Calculated properties

MgAu4Al3 intermetallic [No. 139] by DFT-r2SCAN → formation enthalpy -0.37 eV/atom
calcium gold nitride Ca3AuN [No. 221] by DFT-r2SCAN → second-order elastic constant C11 119 GPa, second-order elastic constant C12 30.4 GPa, second-order elastic constant C44 25.3 GPa
magnesium manganese nitride Mg6MnN5 [No. 193] by r2SCAN shifted to the HSE06 gap → n(E ⊥ c) at 589 nm 2.37, refractive index along the c axis at 589 nm 2.38
YMg4Pt intermetallic [No. 51] by DFT-r2SCAN → occupation n_4d per Y atom 2.5, centroid of the occupied Y 4d PDOS (EF = 0) -1.47 eV, occupation n_5d per Pt atom 9.4, centroid of the occupied Pt 5d PDOS (EF = 0) -3.59 eV
Zr2AsTe2 [R-3m] by r2SCAN+rVV10 → occupation n_4d per Zr atom 3.0, centroid of the occupied Zr 4d PDOS (EF = 0) -2.94 eV, occupation n_4s per As atom 1.5, centroid of the occupied As 4s PDOS (EF = 0) -11.86 eV, occupation n_4p per As atom 3.8, centroid of the occupied As 4p PDOS (EF = 0) -3.99 eV
TiTa5Nb4 [C2/m] by DFT-r2SCAN → Ti 3d contribution to N(EF) in states per eV per Ti atom 1.79, Ta 5d contribution to N(EF) in states per eV per Ta atom 1.13, Nb 4d contribution to N(EF) in states per eV per Nb atom 1.16
cesium lithium lead chloride CsLiPbCl4 [No. 11] by r2SCAN shifted to the HSE06 gap + SOC → refractive index along the b axis at 589 nm 1.87, refractive index at 589 nm for light polarized almost perpendicular to the bc plane 1.91, refractive index (589 nm, 6° from c) 1.96
thallium magnesium fluoride Tl2MgF4 [No. 139] by DFT-r2SCAN → CBM effective mass 0.45 m_0